DFT results

bulk 2H-MoS2, migration of the He interstitial, charge state 0 / hybrid DFT (HSE06) / migration barrier (within the (0 0 1) plane) 0.81 eV
rhombohedral LaAlO3, migration of the H interstitial, charge state -1 / CCSD(T) embedded in RPA+ (remark: this method missed its lab check) / migration barrier (within the (0 0 1) plane) 1.17 eV
chalcopyrite CdSiAs2, point defect Co_{Cd}, in the growth regime where the defect forms most readily / r2SCAN with HSE06 band edges / formation energy with Fermi level at valence band top (charge +1) 1.59 eV / formation energy with Fermi level at valence band top (charge 0) 1.25 eV / formation energy with Fermi level at valence band top (charge -1) 2.22 eV / formation energy with Fermi level at valence band top (charge -2) 4.31 eV
hexagonal WC (space group P-6m2), dilute Ru solute / DFT (r2SCAN) (remark: it replaces W) / heat of solution at saturation 0.83 eV / change of volume -1.7 Å³ per solute atom
ZnSiAsP (space group Cc, no. 9), point defect V_{Si} / r2SCAN with HSE06 band edges (remark: further charges may be stable) / zero phonon line (electron capture at charge +1) 1.36 eV / relaxation energy (electron capture at charge +1) 0.66 eV / emission peak if radiative (electron capture at charge +1) 0.69 eV / emission width at 300 K (electron capture at charge +1) 0.45 eV
defect chalcopyrite ZnGa2Se4, point defect Se_{Zn}, in the growth regime where the defect forms most readily / r2SCAN with HSE06 band edges / formation energy with Fermi level in mid gap 1.37 eV
CaSnO3 (space group Pnma), Cl on O's site, site 4c at 0.46 0.25 0.6 / hybrid DFT (HSE06) (remark: further charges may be stable) / transition level above valence band (+1/0) 4.16 eV / transition level below conduction band (+1/0) 0.02 eV
Sr2Bi2O7 (space group Imma, no. 74), point defect Bi_{i} / r2SCAN with HSE06 band edges (remark: further charges may be stable) / unpaired electrons (charge +5) 0.00 / unpaired electrons (charge +4) 1 / unpaired electrons (charge +3) 0.00 / unpaired electrons (charge +2) 1
tetragonal ZrO2, point defect Pd_{i} / DD-RSH-CAM (remark: further charges may be stable) / transition level above valence band (+4/+2) 2.46 eV / transition level below conduction band (+4/+2) 4.19 eV / transition level above valence band (+2/+1) 3.42 eV / transition level below conduction band (+2/+1) 3.24 eV / transition level above valence band (+1/0) 3.92 eV / transition level below conduction band (+1/0) 2.74 eV
ZnSe, (Cl_{Se}–H_{i}) defect complex / DFT (r2SCAN) / binding energy (positive if they attract) (Cl_Se(+1) + H_i(-1) → Cl_Se–H_i(0)) 1.05 eV
Fe6Ge2Si (space group P-62m), (10-10) surface, ending in Fe over Ge / DFT (r2SCAN) / moment within spheres of topmost atoms (Fe) 2.83 μB
Ca3Ni4Si4 (space group I-43m), (110) surface, ending in half a plane of Ca over Si / DFT (r2SCAN) / surface energy 1.40 J/m²
MgSc2S4 (space group Fd-3m), Sc on Mg's site, in the growth that favours it most / r2SCAN with HSE06 band edges / formation energy with Fermi level in mid gap -0.17 eV
InGaZnO4 (space group P2/m, no. 10), (Sn_{In}–V_{Ga}) defect complex, atomically ordered alloy / PBE0 (remark: the host may rearrange around Sn_In–v_Ga(+1); the host may rearrange around v_Ga(0); v_Ga can rearrange into a lower defect) / binding energy (positive if they attract) (Sn_In(+1) + v_Ga(0) → Sn_In–v_Ga(+1)) -0.02 eV
Ca2Ti3O8 (space group C2/m, no. 12), point defect V_{O}, Wyckoff 4i, x = 0.4, y = 0, z = 0.55, growth conditions giving the defect its lowest formation energy / r2SCAN with HSE06 band edges (remark: further charges may be stable) / formation energy with Fermi level at valence band top (charge +2) -5.84 eV
CsTmZnTe3 (space group Cmcm, no. 63), point defect Zr_{Tm} / r2SCAN+rVV10 with HSE06 band edges / unpaired electrons outside 4f shells (charge +1) 0.00 / unpaired electrons outside 4f shells (charge 0) 1 / unpaired electrons outside 4f shells (charge -1) 2
AlB2-type ScB2 (space group P6/mmm), dilute O solute on B's site / DFT (r2SCAN) (remark: with a chemical potential of -1.35 eV for the replaced atom) / heat of solution from its element -1.77 eV
infinite-layer SrCuO2 (space group P4/mmm, no. 123), point defect V_{Sr}⁰, Sr-rich limit / DFT (r2SCAN) / unrelaxed formation energy 8.87 eV / change of net moment 0.0 μB
GaP, S–vacancy pair moving on the P sublattice, charge state -2 / DFT (r2SCAN) / migration barrier (in all three dimensions) 3.03 eV
(0 1 0) CaIrZn2 surface (space group Cmcm, no. 63), Ca-terminated, with 2 Zn beneath / DFT (r2SCAN) / tensile surface stress averaged over directions 0.3 N/m
InSb0.511As0.489 (space group F-43m, no. 216), random substitutional alloy / hybrid DFT (HSE06) / theoretical band gap 0.23 eV
(10-10) Ta2N surface (space group P-31m, no. 162), Ta2N-terminated, with Ta2N beneath / DFT (r2SCAN) / work function 3.84 eV
(01-12) skutterudite Co2Ge3S3 surface, terminated by a half-occupied layer of S, with Ge beneath / DFT (r2SCAN) / work function 4.73 eV
(1 1 0) V4MoSb4 surface (space group I4/m, no. 87), Sb-terminated, with V beneath / DFT (r2SCAN) / moment within spheres of topmost atoms (V) 1.45 μB / moment within spheres of topmost atoms (Mo) 0.62 μB
hexagonal Sc3In (space group P63/mmc), (10-10) surface, ending in ScIn over 2 Sc / DFT (r2SCAN) / outer atoms move out from slab middle (In) -0.14 Å / outer atoms move out from slab middle (Sc) 0.03 Å
YTi0.375Al0.625O3 (space group Pnma), random alloy / r2SCAN+U / energy of formation -3.66 eV per atom
TiNbO4 (space group Cm), (010) surface, ending in O over 2 O / DFT (r2SCAN) / outer atoms move out from slab middle (O) -0.15 Å
Ca4(CN2)N2 (space group Pnma, no. 62), point defect V_{Ca}, Wyckoff position 4c at (0.38, 0.25, 0.88), growth conditions giving the defect its lowest formation energy / r2SCAN with HSE06 band edges / formation energy with Fermi level in mid gap 2.84 eV
MgB7 (space group Imma), (110) surface, ending in Mg over 2 B, from the bulk band edges / DFT (r2SCAN) / ionization potential 4.84 eV
InP0.622Sb0.378 (space group F-43m), random alloy / r2SCAN+rVV10 / volume 28.6 Å³ per atom
K3Al2As3 (space group P21/m, no. 11), point defect Si_{Al} / r2SCAN+rVV10 with HSE06 band edges / emission width at 300 K (hole capture at charge 0) 0.29 eV
m-HfO2, (Lu_{Hf}–N_{O}) defect complex / hybrid DFT (HSE06) (remark: the host may rearrange around Lu_Hf–N_O(+3)) / binding energy (positive if they attract) (Lu_Hf(-1) + N_O(+4) → Lu_Hf–N_O(+3)) 1.16 eV